Calculated properties

BaZnGa (Imm2), on the lattice of SrZnGa
functional: r2SCAN
DOS within ~0.2 eV of EF: 0.579 states/eV per atom
Drude plasma energy ħω_p averaged over directions: 2.835 eV
ρ0λ averaged over transport directions: 28.64 10⁻¹⁶ Ω m²

Li2Al2SeS3 (C2)
functional: PBEsol
average volume per atom: 20.3 A^3/atom

rhombohedral Sn₂LiNaF₆ (R3)
functional: HISS+SOC
remark: doubtful; without LO-TO splitting
highest Γ-point phonon frequency: 482 cm^-1

ZrMoSe3Te (P3m1)
functional: rVV10
average volume per atom: 24.6 A^3/atom